First-principles data

r²SCAN+rVV10 run on trigonal Co2Mn2TeSe3 in P-3m1, #164 finished: formation energy from the elements = -0.44 eV per atom
PBE run on tetragonal Pd8Au in I4/mmm, #139 finished: formation energy from the elements = -0.02 eV per atom
r2SCAN run on K3CoAs2 in Ibam, no spin finished: formation energy from the elements = -0.26 eV per atom
r²SCAN+U run on orthorhombic NiPd3O6 in Immm, #71 finished: formation energy from the elements = -0.70 eV per atom